Computed values

[PBEsol at r2SCAN's lattice] wurtzite zinc monoxide, Si_Zn-Cu_Zn, charge +2, C1 symmetry, local vibrational mode: the 2nd highest of 4 (remark: its lab check passed, but had no case like this): ω_harm = 790 cm^-1
[rev-vdW-DF2] amorphous Al2O3 with 7.2 OH per nm², band of the Al-O stretch of OH bonded to Al (mixed with the motion of the slab's own bonds; the higher in wavenumber of 2 such; one mode per cell) at the reacting site before the step O-H* + HfCl4 → O-HfCl3* + HCl, 1.1 nm² cell (remark: such values missed their lab check in r2SCAN+rVV10; one small patch, and a learned potential made the glass; other bonds also changed, which the equation doesn't show): harmonic vibrational wavenumber ν̃ = 808 cm^-1
[rev-vdW-DF2] clean Ir(111), band of the bend of CH bonded to two C and Ru (mixed with the C-C stretch of CH bonded to two C and Ru; the highest in wavenumber of 6 such; 2 modes per cell) at the reacting site after the step RuCp2 → Ru(C5H5)* + C5H5*, slab model with a cell area of 1.0 nm² (remark: such values missed their lab check in r2SCAN+rVV10; the product may have lower forms): mean harmonic wavenumber weighted by IR intensity = 1403 cm^-1
[rev-vdW-DF2] amorphous SiO2 with 4.1 OH/nm², band of the symmetric Si-O stretch of O bonded to two Si (mixed with the Si-C stretch of CH2 bonded to C and Si; the lower in wavenumber of 2 such; one mode per cell) at the reacting site after the step O-H* + O-Si(nPr)Cl2* → (O)2Si(nPr)Cl* + HCl (earlier: Si(nPr)Cl3 binds at O-H and loses Cl as HCl), slab model with a cell area of 1.5 nm² (remark: such values missed their lab check in r2SCAN+rVV10; one small patch, and a learned potential made the glass; the product may have lower forms; less sure, as it couples to atoms that were held): harmonic vibrational wavenumber ν̃ = 676 cm^-1
[GGA-PBEsol] bare Mo(110), band of the antisymmetric Mo-O stretch of O bonded to three Mo (the lower in wavenumber of 2 such; one mode per cell) at the reacting site after the step OMe* → O* + CH3* (earlier: OMe is adsorbed alone), 1.1 nm² cell (remark: such values missed their lab check in r2SCAN+rVV10; the product may have lower forms): harmonic vibrational wavenumber ν̃ = 357 cm^-1
[rev-vdW-DF2] 2×1-reconstructed (100) face of silicon with one hydrogen atom chemisorbed on every dimer atom, band of the antisymmetric C-H stretch of CH2 bonded to C and N (3 modes per cell) at the reacting site after the step Si-H* + Hf(NEt2)4 → Si-Hf(NEt2)3* + HNEt2, slab model with a cell area of 1.2 nm² (remark: the product may have lower forms): mean harmonic wavenumber weighted by IR intensity = 2874 cm^-1
[r2SCAN+rVV10] amorphous InGaZnO4 with 6.9 OH/nm², loss peak (mostly the O-H stretch of weakly hydrogen-bonded OH bonded to Ga) in the infrared difference spectrum (after less before, reacting groups only, field normal to the surface, 20 cm-1 line width) of the step O-GaMe2* + H2O → O-GaMe(OH)* + CH4 (earlier: GaMe3 binds at O-H and loses Me as CH4), slab model with a cell area of 1.2 nm² (remark: such values missed their lab check in r2SCAN+rVV10; one small patch, and a learned potential made the glass; the product may have lower forms): harmonic vibrational wavenumber ν̃ = 3695 cm^-1
[PBEsol at r2SCAN's lattice] wurtzite aluminium nitride, Ca_Al-C_N, charge +4, C1 symmetry, local vibrational mode: the only one, mainly a stretch of N-C: ω_harm = 2076 cm^-1
[rev-vdW-DF2] clean Al(111), band of the antisymmetric deformation of CH3 bonded to N (4 modes per cell) at the reacting site after the step SiMe3* → SiMe2* + Me* (earlier: SiMe3(NMe2) dissociates at its bond to NMe2), slab model with a cell area of 1.1 nm² (remark: such values missed their lab check in r2SCAN+rVV10; the product may have lower forms): mean harmonic wavenumber weighted by IR intensity = 1437 cm^-1
[r2SCAN meta-GGA] cubic Y2O3 [Ia-3], Si on Y's site next to Zr on Y's site, charge -1, C1 symmetry, local vibrational mode: the highest of 2 found about its light atoms, mainly a stretch of O-Si (remark: its lab check passed, but had no case like this): ω_harm = 754 cm^-1, harmonic frequency with the defect's ²⁸Si replaced by ³⁰Si = 748 cm^-1, harmonic frequency ω with an O atom 1.71 Å away from the defect's Si labeled as ¹⁸O instead of ¹⁶O = 729 cm^-1
[GGA-PBEsol] hydroxylated monoclinic HfO2(-111) slab carrying 2.3 bridging and 2.3 terminal OH groups per square nanometer, band of the Hf-O stretch of O bonded to Hf and Mo (mixed with the antisymmetric Hf-O stretch of O bonded to three Hf and Mo; the higher in wavenumber of 2 such; 2 modes per cell) at the reacting site after the step O-H* + O-MoO2Cl* → (O)2MoO2* + HCl (earlier: MoO2Cl2 binds at O-H and loses Cl as HCl), slab model with a cell area of 1.3 nm² (remark: such values missed their lab check in r2SCAN+rVV10; other bonds also changed, which the equation doesn't show; the product may have lower forms; less sure, as it couples to atoms that were held): mean harmonic wavenumber weighted by IR intensity = 520 cm^-1
[r2SCAN+rVV10] amorphous Si3N4 at surface coverages of 4.3 nm⁻² for NH2 and 4.3 nm⁻² for NH, loss peak (mostly the N-H stretch of NH bonded to two Si) in the infrared difference spectrum (after less before, reacting groups only, field normal to the surface, 20 cm-1 line width) of the step N-H* + SiMe3(NMe2) → N-SiMe3* + HNMe2, slab model with a cell area of 1.2 nm² (remark: such values missed their lab check in r2SCAN+rVV10; one small patch, and a learned potential made the glass; the product may have lower forms): harmonic vibrational wavenumber ν̃ = 3555 cm^-1
[GGA-PBEsol] bare Rh(111), band of the up-and-down vibration of H bonded to three Rh (one mode per cell) at the reacting site before the step Cl* + H* → HCl (earlier: HCl dissociates at a bond to H), 1.0 nm² cell (remark: such values missed their lab check in r2SCAN+rVV10): harmonic vibrational wavenumber ν̃ = 1138 cm^-1
[RPBE at r2SCAN's lattice] rock-salt magnesium monoxide, V_O-B_Mg, charge +1, Cs symmetry, local vibrational mode: the highest of 2, an asymmetric O-B-O stretch (remark: its lab check passed, but had no case like this): ω_harm = 988 cm^-1
[rev-vdW-DF2] Ru(0001), with a quarter layer of O in hcp hollows (2×2), band of the antisymmetric deformation of CH3 bonded to N (the lower in wavenumber of 2 such; one mode per cell) at the reacting site after the step Hf(NMe2)4 → Hf(NMe2)3* + NMe2*, 1.0 nm² cell (remark: such values missed their lab check in r2SCAN+rVV10; the product may have lower forms): harmonic vibrational wavenumber ν̃ = 1314 cm^-1
[PBEsol at r2SCAN's lattice] wurtzite GaN [P63mc], Ca on Ga's site next to Si on Ga's site, charge 0, C1 symmetry, local vibrational mode: the highest of 9, mainly a stretch of N-Si: ω_harm = 859 cm^-1